First-principles data

Te substituting for Nb in Ca2Nb2O7 (space group Fd-3m) (1 in 8) was studied in PBEsol (remark: doubtful: the moment doesn't fit the electron count, so bands are partly filled on this k-mesh), where its computed largest energy gap near the Fermi level equals 0.671 eV and its computed HOMO-LUMO gap equals 0.000 eV. In experiments on undoped Ca2Nb2O7 (phase not stated), the band gap is 4.3 eV (powder).